substitution of Cl⁻ for H₂O in [GeCl(H₂O)₂]⁺ to form [GeCl₂(H₂O)] in aqueous solution / ωB97M-V/C-PCM//B3LYP-D4 with no outer waters (remark: the same calculation in ωB97M-V/SMD missed its lab check) / common logarithm of the equilibrium binding constant at 25 °C 11.4
displacement of 3 H₂O from aqueous [Sc(H₂O)₇]³⁺ by one C₆H₄O₂²⁻ ion to form [Sc(C₆H₄O₂)(H₂O)₄]⁺, ligand, in any protonation state: catecholate / r2SCAN-D4/SMD//B3LYP-D4 with 12 explicit outer waters (remark: the same calculation in ωB97M-V/SMD missed its lab check; the method's mean absolute error on like measurements is 2.9 log units) / common logarithm of the equilibrium binding constant at 25 °C 20.0
the aqueous equilibrium [GeF(H2O)2]⁺ + F⁻ ⇌ [GeF2(H2O)] + H2O / LC-ωPBE-D3(BJ)/SMD//B3LYP-D4 with no outer waters (remark: the same calculation in ωB97M-V/SMD missed its lab check; the method's mean absolute error on like measurements is 10.4 log units) / common logarithm of the equilibrium binding constant at 25 °C 24.0
formation of [Pt(NO₃)₂(H₂O)₂] from [Pt(NO₃)(H₂O)₃]⁺ and NO₃⁻ in aqueous solution with loss of H₂O, ligand, in any protonation state: nitrate / DLPNO-CCSD(T)/CBS//B3LYP-D4 plus ωB97M-V/SMD solvation with no outer waters (remark: the same calculation in ωB97M-V/SMD missed its lab check; the method's mean absolute error on like measurements is 9.5 log units) / common logarithm of the equilibrium binding constant at 25 °C 3.8
aqueous equilibrium [Sn(H2O)5]²⁺ + I⁻ ⇌ [SnI(H2O)5]⁺ / DLPNO-CCSD(T)/CBS//B3LYP-D4 plus ωB97M-V/SMD solvation with no outer waters (remark: the same calculation in ωB97M-V/SMD missed its lab check; the method's mean absolute error on like measurements is 9.5 log units; a structure keeps a stray imaginary mode) / common logarithm of the equilibrium binding constant at 25 °C 4.8
the aqueous equilibrium [Rh(H2O)6]³⁺ + C3H3N2⁻ ⇌ [Rh(C3H4N2)(OH)(H2O)4]²⁺ + H2O, ligand, in any protonation state: imidazole / ωB97M-V/SMD//B3LYP-D4 with 12 explicit outer waters (remark: this method missed its lab check; the method's mean absolute error on like measurements is 2.5 log units) / common logarithm of the equilibrium binding constant at 25 °C 23.9 / standard reaction free energy ΔG° at 25 °C -136.5 kJ mol⁻¹
aqueous-phase reaction [Hg(NH₂OH)(H₂O)₅]²⁺ + NH₂OH → [Hg(NH₂OH)₂(H₂O)₃]²⁺ + 2 H₂O, ligand, in any protonation state: hydroxylamine / ωB97M-V/C-PCM//B3LYP-D4 with no outer waters (remark: the same calculation in ωB97M-V/SMD missed its lab check) / common logarithm of the equilibrium binding constant at 25 °C 6.0
the aqueous equilibrium [Mn(C6H4O2)(H2O)4] + C6H4O2²⁻ ⇌ [Mn(C6H4O2)2(H2O)]²⁻ + 3 H2O, ligand, in any protonation state: catecholate / r2SCAN-D4/SMD//B3LYP-D4 with no outer waters (remark: the same calculation in ωB97M-V/SMD missed its lab check; the method's mean absolute error on like measurements is 10.1 log units) / common logarithm of the equilibrium binding constant at 25 °C 16.3